Computed values

rVV10 predicts that MoOBr<sub>2</sub>I<sub>2</sub> (C2/m) ((001)-plane biaxial strain: -0.75%) (remark: without LO-TO splitting) has a top zone-centre optical mode of 488 cm⁻¹. DFT-PBEsol gives Sr<sub>2</sub>BaGa (P4mm) (remark: without LO-TO splitting) a top zone-centre optical mode of 115 cm⁻¹. DFT (r2SCAN) gives Cu<sub>3</sub>AsS<sub>4</sub> (P-43m) (-2% [110] uniaxial strain) (remark: without LO-TO splitting) a top zone-centre optical mode of 329 cm⁻¹. DFT-PBEsol predicts that HfZr3N4 (Pmmm) (remark: without LO-TO splitting) has a top zone-centre optical mode of 531 cm⁻¹. DFT-PBEsol gives InAl<sub>5</sub>As<sub>3</sub>P<sub>3</sub> (P3m1) ((0001)-plane biaxial strain: -1%) (remark: without LO-TO splitting) a top zone-centre optical mode of 456 cm⁻¹. DFT (r2SCAN) predicts that AgZnVO<sub>4</sub> (I-4) ((100)-plane biaxial strain: +0.8%) (remark: without LO-TO splitting) has a top zone-centre optical mode of 850 cm⁻¹. PET-OMAD-S (machine-learned potential) gives Ga<sub>2</sub>Sb<sub>4</sub>N<sub>3</sub>As<sub>3</sub> (Pmm2) (at the lattice parameters of Ga<sub>2</sub>Al<sub>4</sub>N<sub>3</sub>As<sub>3</sub>) (remark: without LO-TO splitting) a top zone-centre optical mode of 628 cm⁻¹. DFT (r2SCAN) predicts that Cs₂RbInF₄ (P2/m) (remark: without LO-TO splitting) has a top zone-centre optical mode of 230 cm⁻¹. DFT (r2SCAN) gives VRuFe4 (F-43m) (remark: doubtful; without LO-TO splitting) a top zone-centre optical mode of 453 cm⁻¹. PET-OMAD-S (machine-learned potential) predicts that W4MoC5 (Amm2) (remark: without LO-TO splitting) has a top zone-centre optical mode of 693 cm⁻¹. DFT-PBEsol predicts that AgSn5 (Cmmm) (remark: without LO-TO splitting) has a top zone-centre optical mode of 109 cm⁻¹. PET-OMat-S (machine-learned potential) gives GaSb<sub>6</sub>P<sub>2</sub>As<sub>5</sub> (R3m) (remark: without LO-TO splitting) a top zone-centre optical mode of 277 cm⁻¹.